DFT results

| formula | space group | case | method | result |
|---|---|---|---|---|
| Co3Ag2Cu3 | P3m1 | - | r²SCAN | calculated band gap Eg 0.00 eV |
| PdK2H6 | Fm-3m | using the Rb2PdH6 cell parameters | r²SCAN+D3(BJ)-ATM | lowest optical-branch frequency at the BZ center (negative for an imaginary mode) 94.84 cm⁻¹; average ε∞ 2.596; direction-averaged n(0) 1.611; birefringence n∥ − n⊥ relative to the optic axis 0.000 |
| AlGa2BSb4 | P3m1 | - | PET-OMat-S (machine-learned potential) | average volume per atom 27.1 Å3/atom |
| SnLi2MgS4 | I-42m | - | GGA-PBEsol | static dielectric constant κ 7.4 |